According to PBE, the (11-20) surface plane of Sn2GeSi (R3m, rhombohedral) (H-capped slab of thickness 6.4 Å) has an IP of 4.6 eV.